Simulation summary

AgSn₂Y (space group P4/mmm), cell parameters taken from MgYSn₂ | GGA-PBEsol | theoretical energy gap: 0.0 eV
TlAsF6 (space group R-3) | r²SCAN+SOC | formation energy: -2.3 eV atom⁻¹
ordered BeMg₀.₅Hg₀.₅Se₂ (space group I-4), cell parameters taken from Be₂CdHgSe₄ | SOGGA11-X | theoretical energy gap: 4.3 eV
Mg₂Si₂Y (space group P4/mmm) | optB88-vdW | DOS within ~0.4 eV of EF: 0.324 states/eV per atom
ordered Zn₂Sn₀.₅Ge₀.₅O₄ (space group C2/m) | r²SCAN | formation energy referenced to the Imma phases of Zn₂GeO₄ and Zn₂SnO₄: -2.358 meV per atom
Hf2W (space group I4/mmm) | MACE-MPA-0 (machine-learned potential) | lowest zone-center optical phonon frequency (negative if imaginary): 81.41 cm^-1
ordered Mg₀.₄Zn₀.₆O (space group I4/mmm) | r²SCAN | V/N: 10 A^3/atom
AlNiO₃ (space group R-3) | WC | DOS within ~0.2 eV of EF: 0.491 states/eV per atom | spin polarization near the Fermi level: 100 % | highest spin moment of any atom: 0.804 μ_B
AgGaSe₄Si (space group I-4) | HSE06 | formation energy: -0.6 eV atom⁻¹
As₂PtTi₆ (space group P-62m) | r²SCAN | ρ: 7.159 g/cm3 | mean nearest-neighbour distance: 2.612 Å | a-axis lattice constant: 7.033 Å | c-axis lattice parameter: 3.423 Å | mean bond length between the Pt site and its 6 nearest neighbours: 2.523 Å
B2PAs (space group Pmc21), +2.4% biaxial strain in the (001) plane, other dimensions held | PET-OMat-S (machine-learned potential) (remark: without LO-TO splitting) | highest phonon wavenumber at q = 0 (without LO–TO splitting): 723 cm^-1
MgTiZn (space group P4/nmm) | LDA | V/N: 17 A^3/atom